Simulation summary

WC gives CaCo₃B₂ [P6/mmm] a density of states within about 0.2 eV of the Fermi level of 0.361 states/eV per atom.